Calculated properties

At the r2SCAN level, Cu2K3RbSb2 [Pm] shows an electron band mass of 0.41 m₀.

According to BEEF-vdW, MgZnSn2O6 [R3] has an electron band mass of 0.23 m₀.

At the r2SCAN level, AlGa2PSb2 [Imm2] (remark: doubtful) shows an electron band mass of 0.08 m₀.

At the LDA level, BaCaCdSb2 [Cmc2_1] (remark: doubtful: the gap is so narrow that the bands may be inverted) shows an electron band mass of 0.27 m₀.

According to PBEsol+D4, Cs3FO4S [P-43m] has an electron band mass of 0.45 m₀.

According to PBEsol, AlCdGaSe2Te2 [C2] has an electron band mass of 0.16 m₀.

According to MS0, CdNaS4SnTl [I-4] has an electron band mass of 0.65 m₀.

According to LDA, B2ClFSe2 [Amm2] (remark: doubtful) has an electron band mass of 0.55 m₀.

At the HSE06 level, AlIn3P2Sb2 [Pmm2] shows an electron band mass of 0.07 m₀.

At the PBEsol level, CsAcTe2 [P63/mmc] shows an electron band mass of 0.48 m₀.

According to mBEEF, CdH5Na3 [I4/mcm] has an electron band mass of 0.61 m₀.

At the SOGGA level, Cs2RbPF6 [Fm-3m] (remark: doubtful) shows an electron band mass of 1.10 m₀.

At the r2SCAN level, B2O6SiSr [R-3] shows an electron band mass of 1.93 m₀.

According to LDA, MgO6Sc2Sn [R3] has an electron band mass of 0.56 m₀.

According to r2SCAN, O6PbRaTe [P312] has an electron band mass of 0.42 m₀.

At the PBEsol+U level, BaCu2F2S2Sr [P4mm] shows an electron band mass of 0.40 m₀.

According to r2SCAN, YAgHfS4 [Imma] has an electron band mass of 0.37 m₀.

At the r2SCAN+D3(BJ) level, HfS5TeTiZr [P1] (remark: doubtful) shows an electron band mass of 0.70 m₀.

At the r2SCAN+D3(BJ) level, AgCaITe [R-3m] shows an electron band mass of 0.32 m₀.

According to r2SCAN, Cd2GaNaSe4 [I-4] has an electron band mass of 0.15 m₀.

At the N12 level, AuCs3Rb2Sb2 [R-3m] shows an electron band mass of 0.17 m₀.

At the mBJ level, AlCu2GaSe2Te2 [C2] (remark: doubtful) shows an electron band mass of 0.18 m₀.

According to SCAN, KAlSe2 [R-3m] has an electron band mass of 0.37 m₀.

According to PBEsol+D4, B3GaN4 [P-43m] has an electron band mass of 0.50 m₀.